With optB88-vdW, we obtain for RhCo8S8 (I4/mmm) a density of states within about 0.4 eV of the Fermi level of 0.460 states/eV per atom.
Calculations on Se substituting for V in tetragonal LaVO4 (I41/amd) (1 in 8) with LDA (remark: doubtful: it includes the strain energy of another functional's geometry) yield a substitution energy of 8.72 eV.